DFT results

orthorhombic Ba₆MgZn₂In₃ in Immm / PET-OMat-S (machine-learned potential) / K0 22 GPa
In4AsSb3 in R3m, on the lattice of In4PSb3 / r2SCAN / calculated band gap 0.00 eV
hexagonal Mn₃Ga in P6₃/mmc / r2SCAN+rVV10 / total magnetic moment per atom 2.63 μ_B/atom [experiment: Mn3Ga (D022, I4/mmm): saturation moment per atom 0.26 μB]
triclinic NiPtIr₁₂ in P1̄ / HSE06 / DOS near EF (about ±0.4 eV) 0.741 states/eV per atom
tetragonal SnSi₄ in I4̄m2, biaxial ε∥ = -1%, (001) plane / GFN1-xTB (tight binding) / E_strained − E_unstrained 1.662 meV per atom / mean in-plane stress σ∥ (positive = tensile) -1.108 GPa
monoclinic Sr₂IrAl₂ in C2/m / PBEsol+SOC / DOS near EF (about ±0.2 eV) 0.647 states/eV per atom
trigonal PtTaS₂Te₂ in P3m1 / r2SCAN+D3(BJ) / calculated density 8.354 g/cm³ / average nearest-neighbor distance ⟨dNN⟩ 2.552 Å / unit-cell parameter a 3.658 Å / unit cell dimension c 11.93 Å / mean bond length between the Pt site and its 3 nearest neighbours 2.449 Å
Cd2SnSiAs4 in Aem2 / HSE06 (remark: doubtful: it includes the strain energy of another functional's geometry) / total-energy difference E − E(ordered I4̄) 25.76 meV per atom
monoclinic VPtTe₄ in P2/m / LDA / DOS near EF (about ±0.2 eV) 0.670 states/eV per atom / spin polarization ratio near the Fermi energy 51.75 % / maximum local spin moment 1.470 μ_B
tetragonal TaPd₆Zn in P4/mmm / PET-OMat-S (machine-learned potential) (remark: without LO-TO splitting) / highest Γ-point phonon frequency 209 cm-1
orthorhombic Pb₃C in Cmme / optB88-vdW / DOS near EF (about ±0.2 eV) 0.432 states/eV per atom
A15 trimolybdenum silicide, biaxial ε∥ = +3%, (001) plane / HSE06 / calculated band gap 0.00 eV [experiment: unstrained Mo3Si (Pm-3n): band gap 0 eV (a metal, no gap)]
TaSbRh6 in P4/mmm, -3.6% uniaxial strain along [110] / r2SCAN / ⟨ε⊥⟩ 0.982 %
W2AlInS8 in Cm / PET-OMAD-S (machine-learned potential) (remark: without LO-TO splitting) / highest Γ-point phonon frequency 429 cm-1
RhPtCuAl3 in Pmm2 / r2SCAN / calculated density 7.439 g/cm³ / average nearest-neighbor distance ⟨dNN⟩ 2.469 Å / unit-cell parameter a 4.106 Å / unit-cell edge length b 4.274 Å / unit cell dimension c 5.629 Å / mean bond length between the Rh site and its 10 nearest neighbours 2.794 Å
orthorhombic Ag₂CdSnS₂Se₂ in Ama2 / r2SCAN / formation energy from the elements -0.33 eV per atom
orthorhombic V₃Pb in Cmcm / MS-PBEl / DOS near EF (about ±0.2 eV) 0.741 states/eV per atom
orthorhombic CoPd₃ in Cmmm / r2SCAN / DOS near EF (about ±0.2 eV) 0.965 states/eV per atom / mean Fermi velocity ⟨vF⟩ 3.376 10⁵ m/s / spin polarization ratio near the Fermi energy -64.94 % / maximum local spin moment 2.297 μ_B / mL (most magnetic element) 0.118 μ_B [experiment: CoPd3 (phase not stated): ordered moment 2 μB (for Co, neutron diffraction)]
cubic InAlO₃ in Pm3̄m / PBEsol / formation energy from the elements -1.95 eV per atom
FePdS2 in P-6m2, -3% uniaxial strain along [0001], other dimensions held / PBEsol / average nearest-neighbor distance ⟨dNN⟩ 2.203 Å / minimum first-shell distance around S 2.200 Å / distance from S to its farthest first-shell neighbor 2.211 Å
orthorhombic Ti₃VSiC₂ in Cmcm, lattice parameters set to HfTi₃SiC₂ values / r2SCAN / DOS near EF (about ±0.4 eV) 0.469 states/eV per atom
orthorhombic In₃GaN₂As₂ in Pmm2 / PET-MAD-S 1.6 (machine-learned potential) / lowest Γ-point phonon frequency excluding acoustic modes (imaginary reported as negative) 62.98 cm-1
monoclinic Sr₆AsP₂At₃ in C2/m / PBEsol (remark: doubtful) / CBM effective mass 0.42 m₀
tetragonal BIT, at a pressure of 7.5 GPa / r2SCAN0 (remark: doubtful: the result may have an error that comes from the set-up or the analysis) / median ħω of optical transitions 8.328 eV